Computed values

- Ti(CH3)Cl3* + H* ⟶ Ti(CH3)Cl2* + HCl* over the Si-terminated C54-phase TiSi2(111) slab precovered with 17.6 H atoms per nm², 1.36 nm² cell: harmonic transition-state theory on r²SCAN+rVV10//rev-vdW-DF2 (remark: the same calculation in rev-vdW-DF2 missed its lab check on clean surfaces' barriers; the surface itself rearranges; the layer rearranges into a higher form than its reference, and a lower one may exist; it may split as it lands; the layer has a lower arrangement that the search missed; the barrier may be far too high, as the path may not begin at the reactant's lowest pose; the search may have missed a lower arrangement of the layer; may include a further rebuilding of the surface; may be too fast, as any rise to the separated fragments isn't counted) log10 of the forward rate constant in s⁻¹ at 200 °C, per site at unit coverages -19.7, log10 of the forward rate constant in s⁻¹ at 300 °C, per site at unit coverages -13.7, log10 of the forward rate constant in s⁻¹ at 400 °C, per site at unit coverages -9.5
- layer of atomic H on the ferromagnetic Ni(111) surface, 14.7 H atoms/nm²: RPBE on rescaled rev-vdW-DF2 geometries (remark: the same calculation in rev-vdW-DF2 missed its lab check on pure metals) mean adsorption energy of H per atom, gas-phase ½ H2 reference, negative if exothermic -0.39 eV
- gaseous SiF3(SH), name: trifluoro(sulfanyl)silane: G0W0@ωB97X-D3(BJ)//ωB97X-D3(BJ) EB of occupied level 1 (numbered from the HOMO, degenerate levels grouped) 11.2 eV, EB of occupied level 2 (numbered from the HOMO, degenerate levels grouped) 13.3 eV, EB of occupied level 3 (numbered from the HOMO, degenerate levels grouped) 15.3 eV, EB of occupied level 4 (numbered from the HOMO, degenerate levels grouped) 15.9 eV, EB of occupied level 5 (numbered from the HOMO, degenerate levels grouped) 16.3 eV, EB of occupied level 6 (numbered from the HOMO, degenerate levels grouped) 16.5 eV
- α-Al2O3 (space group R-3c), Mg on Al's site next to Zn on Al's site, in its lowest form at each charge: DD-r²SCAN (remark: the supercell may bias an open shell's anisotropy; not checked against measurements) ∂E^f/∂ε_biax, (001) plane, tensile ε > 0, q = +1, EF = VBM -283 meV/%, lowest slope of formation energy vs. tensile strain among defect orientations, uniaxial stress along [100], charge +1, Fermi level at the valence band maximum -120 meV/%, upper limit over orientations of the formation energy vs. tensile strain slope, uniaxial stress along [100], charge +1, Fermi energy at the valence band edge -90 meV/%